BiSc11W12O48 (space group P2/m, no. 10) by r2SCAN+U -> ΔH_f -2.82 eV per atom
Na3POS3 (space group Cmc21) by r2SCAN -> ΔH_f -1.41 eV per atom
Hg2OF2 (space group C2/m) by HSE06 -> ΔH_f -1.02 eV per atom
NH4(HF)3F (space group R3c, no. 161) by r2SCAN+rVV10 -> ΔH_f -1.37 eV per atom
Ba3SnN (space group Imma, no. 74) by r2SCAN -> ΔH_f -0.68 eV per atom
YRh4Ge6 (space group I-42m, no. 121) by LDA -> ΔH_f -0.64 eV per atom
Bi16HfSn15O56 (space group R-3, no. 148) by r2SCAN -> ΔH_f -1.68 eV per atom
ThIrGa (space group P-62m, no. 189) by PBEsol -> ΔH_f -0.90 eV per atom
Zr5Sn3Si (space group P63/mcm, no. 193) by r2SCAN -> ΔH_f -0.77 eV per atom
neodymium monobismuthide (space group Fm-3m, no. 225), spin polarisation off by r2SCAN -> ΔH_f -1.21 eV per atom [expt.: NdBi (NaCl type, Fm-3m): formation enthalpy = -53.2 kcal/mol]
Ta2Nb3C4F (space group C2/m, no. 12), spin polarisation off by r2SCAN -> ΔH_f -0.84 eV per atom
KTiIO6 (space group P312, no. 149) by r2SCAN -> ΔH_f -1.69 eV per atom
ZnIn2GeN4 (space group Pc, no. 7) by HSE06+D3 -> ΔH_f -0.17 eV per atom
InAlSb2 (space group P-4m2) by r2SCAN+rVV10 -> ΔH_f -0.21 eV per atom
Ag8Zn4Sc3NbF28 (space group P1, no. 1) by r2SCAN -> ΔH_f -2.59 eV per atom
alpha-quartz germanium(IV) oxide (space group P3121, no. 152) by r2SCANh -> ΔH_f -1.78 eV per atom [expt.: formation enthalpy = -555 kJ/mol, or -1.92 eV/atom (β, trigonal)]